[DLPNO-CCSD(T)/CBS//B3LYP-D4 plus ωB97M-V/SMD solvation] cleavage of the Si–N bond of the silicon nitride cluster model SiH(OH)₂-NHSiH₃ by HF in aqueous solution, with 3 extra explicit water molecules and 1 M etchant, via an associative route (remark: this method missed its lab check; the change with temperature is unreliable; ωB97M-V's Si-N barriers are far below those from measured etch rates): log10 of the Eyring rate per bond in s⁻¹ (80 °C, 1 mol/L of etchant) = 3.1
[DFT-r2SCAN] a-InGaZnO₄ at a low density of 5.24 g/cm³, Zn atom (bonded to 4 O at 1.93 to 2.08 Å), defect-free, melt-quenched sample 5 (remark: such values missed their lab check; a learned potential made the glass): quadrupole coupling C_Q of ⁶⁷Zn = 20.4 MHz, field-gradient asymmetry η = 0.24
[HSE06 on r2SCAN+rVV10 geometries] charge-compensated Y/Sc co-doped polar orthorhombic Hf₀.₅Zr₀.₅O₂ (Pca2_1) with Y on 6.25% and Sc on 6.25% of cation sites and vacancies on 3.12% of O sites, all stresses relaxed to zero, one SQS model Hf₁₄Zr₁₄Y₂Sc₂O₆₂, homogeneous (not domain-wall) switching with polar and spacer layers swapped (remark: not checked against measurements; the polar phase is strongly distorted): switching barrier = 37.7 meV per formula unit
[r2SCAN+rVV10] Ru(EtCp)2 adsorbed on Mo(110), with half a layer of O in threefold hollows (2×1), molecular adsorption, coverage 0.89 nm⁻² (remark: not checked against measurements): adsorption energy (negative if bound) = -1.11 eV
[DFT-HSE06] ZrO₂ with the monoclinic P21/c structure and dual cation substitution by In (3.12%) and Ta (3.12%), zero stress, one Zr₃₀InTaO₆₄ special quasirandom structure (SQS) (remark: not checked against measurements): shortest edge of the pseudocubic cell = 5.147 Å, middle edge of the pseudocubic cell = 5.192 Å, longest edge of the pseudocubic cell = 5.324 Å
[transition-state theory on rev-vdW-DF2//r2SCAN+rVV10] pristine (100) surface of TiN, reaction [C4H9S]* + Hf(NMe2)4 → NMe2* + [C4H9S]Hf(NMe2)3 (Hf(NMe2)4 = tetrakis(dimethylamido)hafnium) at a full inhibitor layer of butanethiol (bound by BuSH → C4H9S* + ½ H2; 5.6 per nm²), less one molecule per cell,, 1.78 nm² slab cell, gas phase at 10 Pa (remark: not checked against measurements; from a constrained structure, not a true saddle; its electronic state is in doubt; the final products' energy is unknown; the reference layer relaxed to a lower form; with estimated vibrations): log10 of the net rate per site in s⁻¹, ignoring competing reactions (150 °C) = -44.4, log10 of the net rate per site in s⁻¹, ignoring competing reactions (250 °C) = -37.3, log10 of the net rate per site in s⁻¹, ignoring competing reactions (350 °C) = -32.5
[PBEsol on HSE06 geometries] SiO₂ on (001)-oriented Si, Si dangling bond (backed by three Si, a model of the Pb1 centre) (charge -1; 0.4 Å into the Si from the interface; nearest its centre are Si at 0.0 Å, Si at 2.3 Å and Si at 2.4 Å) in a stack (remark: atoms' shifts narrowly missed their lab check; one small model of the interface): initial-state O 1s binding-energy shift caused by the defect (one atom 3.5 Å from the defect's centre, the lower in value of 2 sorts there) = -0.54 eV, initial-state O 1s binding-energy shift caused by the defect (mean over 2 atoms 3.5 Å from the defect's centre, the higher in value of 2 sorts there) = -0.42 eV, initial-state O 1s binding-energy shift caused by the defect (one atom 3.7 Å from the defect's centre) = -0.44 eV, initial-state Si 2p binding-energy shift caused by the defect (one atom 3.7 Å from the defect's centre) = -0.48 eV, initial-state Si 2p binding-energy shift caused by the defect (mean over 3 atoms 3.9 Å from the defect's centre, the lower in value of 2 sorts there) = -0.43 eV, initial-state Si 2p binding-energy shift caused by the defect (one atom 3.9 Å from the defect's centre, the higher in value of 2 sorts there) = -0.38 eV
[HSE06 on r2SCAN+rVV10 geometries] paired Y_Hf and V_O at the 180° DW on (010) in o-HfO₂ (Pca2_1), tetragonal mode preserved across the wall, polar layers in registry, q = +1, defect pair at (0, 0, 0) and (0.25, -0.25, -0.25) in the nonpolar parent cell, 3-fold coordinated O site, one pair per 53 Å² of wall (remark: not checked against measurements; uncorrected for its images' field, which can attract the wall; the defect changes its form as the wall passes): size of its energy difference between the two domains = 0.073 eV